| Formula | Space group | Case | Method | Remark | Result |
|---|---|---|---|---|---|
| m-HfO2 | - | Si–vacancy defect pair (SiHf–VO), O site type: 3 × Hf at mean 2.08 Å, spin polarization 1 μB at q = +1 and 0 μB at q = 0, metastable minimum used for q = +1 | HISS | one charge is never the lowest (negative U); such barriers missed their lab check, and real ones can be far lower | classical electron-capture energy barrier from the crossing of the configuration-coordinate curves, initial charge +1 0.15 eV; activation barrier for capture of an electron at charge +1, Marcus model 0.12 eV |
| the gas-phase protolysis Pt(CH3)(cod)F + HF → Pt(cod)F2 + CH4 | - | cod: 1,5-cyclooctadiene | PBE0-D3(BJ)//ωB97X-D3(BJ) | the same calculation in ωB97M-V missed its lab check on transition metals' reaction enthalpies | ΔH of reaction at 298 K -22.5 kJ mol⁻¹ |
| wurtzite AlN | - | Be–C defect pair (BeAl–CN), charge -1, spin 1/2, about C3v symmetry, nucleus: Al with 4 N at 1.89 to 1.93 Å, 2.94 Å from the atom with the most spin | HSE | - | quadrupole coupling constant C_Q(²⁷Al) 4.04 MHz; η_Q 0.00; integrated spin magnetization in the atom's Voronoi volume 0.005 electrons; atomic p spin population ρ_p (PAW sphere) -0.002 electrons; d-orbital spin population in the atom's PAW sphere 0.001 electrons |
| tetragonal SrTiO3 | I4/mcm | Os on Ti's site, net spin 3 μB at charge +1 and 2 μB at charge 0 | r²SCAN + one-dimensional multiphonon theory with HSE06 coupling | depends on the cell's size; may include a distortion of the host itself; other routes probably dominate; such values missed their lab check badly, and real capture can be far faster | direct nonradiative multiphonon hole capture cross section at T = 300 K, initial charge state 0 1.2e-20 cm² |
| amorphous Ga-Zn-O with Ga:Zn = 5:1 | - | O atom (bonded to 3 Ga; 3.64 Å from the defect) at an O vacancy (charge +2; the missing O was bonded to 3 Ga; nearest metals Ga at 1.8 Å, Ga at 2.4 Å, Ga at 2.6 Å, Ga at 2.9 Å and Ga at 3.3 Å) | r²SCAN | such values missed their lab check; a learned potential made the glass; includes a lasting rearrangement of the glass | ¹⁷O quadrupole coupling C_Q (eQV_zz/h) 6.02 MHz; asymmetry parameter η of the electric field gradient tensor 0.31 |
| α-cristobalite SiO2(101) with 4.9 single silanols per nm² | - | band of the symmetric B-O stretch of OH bonded to B (mixed with the Si-O stretch of O bonded to B and Si; motion of the slab's own bonds; one mode per cell) at the reacting site before the step B-O-H* + HfCl4 → B-O-HfCl3* + HCl (earlier: BCl3 binds at O-H and loses Cl as HCl, then H2O replaces the grafted group's Cl with OH, releasing HCl (twice)), 1.6 nm² cell | r²SCAN+rVV10 | not checked against measurements; less sure, as it couples to atoms that were held | I_IR per cell (E ⊥ surface) 1.5 km/mol |
| gaseous SiF2(OiPr) | - | name: difluoro(isopropoxo)silicon | binary-encounter-Bethe (BEB) theory on Hartree-Fock orbitals with an ωB97M-V threshold | this method missed its lab check | peak electron-impact total ionization cross section (TICS) 12.8 Å² |
| gaseous NiPr2 | - | name: diisopropylaminyl radical | G0W0@ωB97X-D3(BJ)//ωB97X-D3(BJ) | not checked against measurements | IE of occupied level 19, numbered from the top with degenerate levels merged 25.1 eV; IE of occupied level 20, numbered from the top with degenerate levels merged 27.5 eV; IE of occupied level 21, numbered from the top with degenerate levels merged 28.2 eV |
| TiRu | No. 221 | substitutional Ir on the Ti site (IrTi), chemical potentials bounded by the elemental phases or spontaneous vacancy formation, competing compounds not considered | PBEsol on r²SCAN geometries | not checked against measurements | dissolution energy of Ir from bulk Ir (Ru-rich) 1.01 eV; dissolution energy of Ir from bulk Ir (Ti-rich) 2.52 eV |
| α-Al2O3 | - | Mg–Y defect pair (MgAl–YAl), charge -1, atom: O with 2 Al at 1.79 to 1.87 Å, 1 Mg at 1.97 Å and 1 Y at 2.23 Å, 2.0 Å from the defect | PBEsol ΔSCF on r²SCAN geometries | such values missed their lab check | O 1s XPS chemical shift relative to the defect-free host -1.25 eV |
| amorphous Ga-Zn oxide (Ga:Zn = 1:1) | - | Ga atom (neighbours O at 1.82, 1.83, 1.83 and 1.98 Å; nearest metal Ga at 3.00 Å; 4.38 Å from the defect) at an O vacancy with one H 3.2 Å away (charge 0; as H on metal; the missing O was bonded to 2 Ga and 1 Zn; the metals nearest to the vacant site are Ga at 1.6 Å, Zn at 1.7 Å, Zn at 2.6 Å, Ga at 3.1 Å and Ga at 3.2 Å) | LAK on r²SCAN geometries | not checked against measurements; a learned potential made the glass; the isotropic part lacks core polarization; this form is never the stable one in HSE06 | ⁶⁹Ga isotropic hyperfine coupling constant 21.5 MHz; smallest-magnitude principal value of the ⁶⁹Ga hyperfine tensor 19.9 MHz; intermediate-magnitude principal value of the ⁶⁹Ga hyperfine tensor 20.0 MHz; gallium-69 principal hyperfine parameter A of largest magnitude 24.7 MHz |
| amorphous Zr2Al2O7 | - | one H2 molecule, at one cell's bottleneck, in a ring of 3 Al, 2 Zr and 5 O atoms, centred 1.17 Å from the nearest atom of the undisturbed glass, closest contact H to O 1.74 Å | PBE0-D3(BJ) on r²SCAN+rVV10 geometries | not checked against measurements; a learned potential made the glass; bonds of the glass change; for the intact gas, which may also react with the glass; a lower path may be missing | activation energy for permeation, from the gas phase to the top of the easiest path through the glass 1.95 eV; E_a for diffusion (highest transition state on the easiest route through the glass vs. the most stable site) 1.90 eV |